Task: estimate the DFT-PBEsol result for La3PtTe2 (I4/mmm).
Answer: density of states within about 0.2 eV of the Fermi level 1.004 states/eV per atom, shear modulus (Hill average) 26.67 GPa, Young's modulus (Hill average) 70.05 GPa, elastic constant C11 84.20 GPa, elastic constant C12 61.97 GPa and elastic constant C13 33.45 GPa

Q: What does DFT-PBEsol give for a neutral vacancy on the Ti sublattice (v_Ti) (site 3 of 4) in Si6Ti9V (P312, trigonal) (32-atom cell)?
A: The density of states within about 0.4 eV of the Fermi level is 0.727 states/eV per atom.

Q: What does DFT-HSE06 give for the (010) surface of Ba2AuN2 (C2/c) (4.3 Å film)?
A: The electron affinity is 1.47 eV.

Task: estimate the DFT-r2SCAN result for a Pb dopant on a Sb site (PbSb) in C2PSbTi4 (P-6m2, hexagonal) (1 in 4).
Answer: substitution energy 0.29 eV